First-principles data

Crystal	Symmetry	Case	Functional	Remark	Energy of substitution [eV]
Ca3Pd2Au7	C2/m	Sr substituting for Ca (20-fold site), 1 in 9	DFT-HSE06	-	-0.20
Co2ZrSi2	I4/mmm	Sc substituting for Co, 1 in 10	DFT-r2SCAN	-	1.96
AgPdO3	Cmmm, orthorhombic	O-site S (3-fold site), substituted fraction x = 1/18	DFT-HSE06	-	0.86
IrSn2	Fm-3m	Li substituting for Sn, 1 in 16	DFT-r2SCAN	-	0.02
Cd5Se3Te2	Cm, monoclinic	Te-site S (site 1 of 2), substituted fraction x = 1/6	DFT-PBEsol	-	-0.59
Cu2SrSi2	I4/mmm, tetragonal	Cu-site Pt, substituted fraction x = 1/10	DFT (LDA)	doubtful: it includes the strain energy of another functional's geometry	-1.37
Mo3Ti5N4	Pmm2, orthorhombic	Mo-site W (site 1 of 3), substituted fraction x = 1/6	PET-MAD-S 1.6 (machine-learned potential)	-	0.37
TiAl3-type InPd3	-	Pd-site Bi (site 2 of 2), substituted fraction x = 1/24	DFT-HSE06	doubtful: it includes the strain energy of another functional's geometry	1.02
ω-Ti	-	Ga at a substitutional site (11-fold site), substituted fraction x = 1/36	DFT-PBEsol	-	-0.73
Ga6AsSb5	C2	Si substituting for Ga (next to 4 Sb), 1 in 24	DFT-PBEsol	doubtful	0.84
La5CSe4	I4, tetragonal	Se-site Te, substituted fraction x = 1/12	DFT-PBEsol	-	1.12
SnSi2N4	Pm, monoclinic	Si-site Ga (site 3 of 4), substituted fraction x = 1/8	DFT-r2SCAN	-	3.95